gaseous Fe(CO)3(NCMe), name: (acetonitrile)tricarbonyliron by ωB97X-D3(BJ) → zero-point energy 1.931 eV
V_O with added F near the a-HfO₂/a-InGaZn₄O₇ interface, 0.9 Å into the a-InGaZn₄O₇ from interface 2 by HSE06 (remark: one site in one model) → net spin moment (charge state +1) 0.00 μB, length of the F atom's shortest bond, to Zn (charge state +1) 2.008 Å, intrinsic atomic orbital (IAO) charge of the F atom (charge state +1) -0.64 e
amorphous Si₃N₄ surface with 4.3 NH₂ nm⁻² and 4.3 NH nm⁻², reaction N-H* + HfCp(NMe2)3 → N-Hf(C5H5)(NMe2)2* + HNMe2 (HfCp(NMe2)3 = (cyclopentadienyl)tris(dimethylamido)hafnium) at a full inhibitor layer of hexafluoroacetylacetone (enol) (bound by Hhfac + NH2* → C5HO2F6* + NH3; 1.7 per nm²), simulation cell cross-section 1.16 nm² by r²SCAN+rVV10 (remark: not checked against measurements; an unconfirmed saddle; its edge-sharing tetrahedra may be unusually reactive; one patch of a glass that a learned potential made; the slab has a lower form) → transition-state energy (relative to the separated reactants) 1.13 eV, activation barrier (from the adsorbed state) 1.85 eV, shift of the transition-state energy by the inhibitor (inhibited less uninhibited surface, each at its best site) 1.61 eV
Ti-doped m-Hf₀.₅Zr₀.₅O₂ (P21/c), 18.8 cat% Ti, relaxed lattice parameters and positions (zero stress), one Hf₁₃Zr₁₃Ti₆O₆₄ SQS, no configurational averaging by r2SCAN (remark: not checked against measurements) → energy relative to the polar Pca21 phase -65.0 meV per formula unit
low-density a-InGaZnO₄ model with ρ = 4.75 g·cm⁻³, O atom (of those within 4 Å) whose 1s level changes most at interstitial H (charge -1) by LAK ΔSCF on r²SCAN geometries (remark: not checked against measurements; a learned potential made the glass; without the cell's charged background, about 0.2 eV higher per unit of positive charge; some sites aren't minima in HSE06; some sites include a lasting rearrangement of the glass; most sites probably have a lower form) → core-level O 1s binding-energy shift (relative to its element's mean in the defect-free film, mean over the 3 sites where it's bonded to 2 In, 1 Ga and 1 Zn) 0.00 eV, core-level O 1s binding-energy shift (relative to its element's mean in the defect-free film, mean over the 4 sites where it's bonded to 2 In and 1 Zn) -0.79 eV, core-level O 1s binding-energy shift (relative to its element's mean in the defect-free film, mean over the 7 sites where it's bonded to 1 In, 1 Ga and 1 Zn) -0.71 eV
bare TiN(100) slab, reaction Mo(C6H6)2 → C12H11Mo* + H* (by C-H scission, on the surface's metal atoms) at a full inhibitor layer of butanethiol (bound by BuSH → C4H9S* + ½ H2; 5.6 per nm²), 10 Pa gas pressure, 1.78 nm² cell by transition-state theory on optB88-vdW//r²SCAN+rVV10 (remark: not checked against measurements; a structure isn't fully relaxed; from a constrained structure, not a true saddle; its electronic state is in doubt; the final products' energy is unknown; the inhibitors move aside, over an unknown barrier; the reference layer relaxed to a lower form; with estimated vibrations) → log10 of the net rate per site in s⁻¹, ignoring competing reactions (150 °C) -78.4, log10 of the net rate per site in s⁻¹, ignoring competing reactions (250 °C) -63.4, log10 of the net rate per site in s⁻¹, ignoring competing reactions (350 °C) -53.2
isolated system of one neutral argon atom and one neutral gallium atom, lowest state found, referenced to the free atoms by scalar-relativistic Hartree-Fock (remark: not checked against measurements) → interaction energy (0.5 Å apart) 1089.7 eV, interaction energy (0.6 Å apart) 588.2 eV, interaction energy (0.7 Å apart) 338.0 eV, interaction energy (0.8 Å apart) 209.8 eV, interaction energy (0.9 Å apart) 138.0 eV, interaction energy (1 Å apart) 93.71 eV
amorphous indium zinc oxide (In:Zn = 1:3 in atomic ratio) with interstitial oxygen, at a site where it rests at charge 0 as a peroxide ion, with O bonded to Zn at 1.94 Å, In at 2.17 Å, and O bonded to Zn at 1.98 Å, In at 2.24 Å, In at 2.63 Å by r2SCAN (remark: a learned potential made the glass; not checked against measurements, and a related check on crystals missed; a single hole may be bound too weakly; one site in one model; includes a lasting rearrangement of the glass) → transition level below conduction band (-1/-2) 0.82 eV, transition level above valence band (-1/-2) 0.19 eV
α-GeSe (Pnma), Hf atom occupying a Ge lattice site, using elemental reference phases for the atomic chemical potentials by HSE06 (remark: a hybrid suits this metal reservoir poorly; not checked against measurements) → formation energy with Fermi level in mid gap -1.13 eV, most stable charge with Fermi level in mid gap 2 e, formation energy with Fermi level at valence band top (charge +2) -2.50 eV, formation energy with Fermi level at valence band top (charge +1) -1.69 eV, formation energy with Fermi level at valence band top (charge 0) -0.53 eV
OH-terminated m-HfO₂(1̄11) (terminal OH: 2.3 nm⁻², bridging OH: 2.3 nm⁻²), C atom (bonded to 3 H and N; one of 10 alike) of intact adsorbed Ta(NMe2)5, adsorbed at an areal density of 0.76/nm² by r²SCAN+rVV10 (remark: at best metastable, as a reacted form is lower) → shortest bond length C-H 1.09 Å, longest bond length C-H 1.10 Å, bond length C-N 1.45 Å, height above the adsorbate-free surface's top heavy atom 5.3 Å
antiparallel PtS₂ homobilayer switching from AbC AcB to AbC BaC stacking by interlayer sliding, sites labeled bottom to top, uppercase for anions and lowercase for cations by optB86b-vdW (remark: not checked against measurements) → lattice constant (fixed at the lone layer's) 3.544 Å, change in the electrostatic potential step (vacuum above minus below) -205.2 mV, switchable 2D polarization (half the magnitude of the change in the vertical dipole per area) 0.908 pC/m, 2D elastic constant C11 of one layer 86.7 N/m, 2D elastic constant C12 of one layer 24.2 N/m
hafnon (HfSiO₄), defect pair of a N atom occupying an O lattice site and a N atom occupying an O lattice site, charge 0, atom: N with 1 N at 1.53 Å, 1 Si at 1.73 Å and 2 Hf at 2.23 to 2.24 Å, part of the defect by r²SCAN ΔSCF (remark: such values missed their lab check) → core-level N 1s binding-energy shift (relative to N on O's site at charge -1) 2.90 eV, initial-state part of the N 1s shift (relative to N on O's site at charge -1) 2.81 eV, final-state (screening) part of the N 1s shift (relative to N on O's site at charge -1) 0.09 eV
bixbyite Y₂O₃(111) hydroxylated to 3.1 bridging OH groups per nm², band of the O-H stretch of OH bonded to three Y (6 modes per cell), supercell cross-section 1.9 nm² by PBEsol (remark: not checked against measurements) → infrared intensity (per cell, field normal to the surface) 66 km/mol
the reaction CH3N* → CH3* + N* on Hf/N-terminated HfN(100) by rev-vdW-DF2 (remark: the program warned about an electronic state) → C-N distance in the transition state (breaking bond) 2.12 Å, magnitude of the transition state's imaginary frequency (rigid slab) 510 cm-1, net Bader charge on the adsorbate in the transition state -1.37 e, zero-point correction to the forward barrier -0.12 eV
gaseous GeBrI3, name: bromotriiodogermane by ωB97M-V//ωB97X-D3(BJ) → change in the cation's energy on relaxing from the neutral's geometry (the cation is rearranged) -0.56 eV, change in the anion's energy on relaxing from the neutral's geometry -0.86 eV
isolated system of one neutral yttrium atom and one neutral lead atom, lowest electronic state identified by scalar-relativistic r²SCAN → energy of the next electron configuration found above the lowest (0.45 Å apart) 0.29 eV, energy of the next electron configuration found above the lowest (0.5 Å apart) 0.12 eV, energy of the next electron configuration found above the lowest (0.6 Å apart) 0.34 eV, energy of the next electron configuration found above the lowest (0.7 Å apart) 0.04 eV, energy of the next electron configuration found above the lowest (0.8 Å apart) 0.59 eV, energy of the next electron configuration found above the lowest (0.9 Å apart) 0.76 eV